Crystal  Case  Functional  Remark  Parent-crystal energy at the film's strain, referenced to the bulk monoclinic P21/c phase at zero strain [meV per cation]
freestanding (111)-oriented cubic Fm-3m ZrO2 thin film with a thickness of 5 cation layers  at -1.5% biaxial strain, bare, held to its symmetry  r2SCAN+rVV10  not checked against measurements  153.0